Computed values

PET-OMAD-S (machine-learned potential) predicts that CuIn2AsTe2 (space group I-4m2) has a volume per atom of 29.3 Å³/atom. PET-OMAD-S+D3(BJ) (machine-learned potential) gives alpha-bismuth(III) selenide a wavenumber of the lowest-lying optical phonon at the Brillouin zone centre (negative if imaginary) of 45.64 cm-1. PBEsol gives LaAu2Sn2 (space group I4/mmm) (on the lattice of LaAu2Ge2) a wavenumber of the lowest-lying optical phonon at the Brillouin zone centre (negative if imaginary) of -54.15 cm-1. HSE06 gives Sc₂IrNi₃ (space group R3̄m, rhombohedral) (remark: without LO-TO splitting) a maximum zone-center phonon frequency (no LO-TO splitting) of 331 cm-1.